Task: estimate the r²SCAN result for N_O near the a-HfO$_{2}$/a-In$_{3}$GaZn$_{2}$O$_{8}$ interface (in the amorphous In$_{3}$GaZn$_{2}$O$_{8}$, 6.4 Å away from interface 1) (remark: one site in one model; a metastable level in HSE06; the glass itself may hold the carrier; includes a wider rearrangement of the stack; the same calculation in HSE06 missed its lab check).
Answer: transition level above valence band of amorphous In3GaZn2O8 (+3/+2) 0.34 eV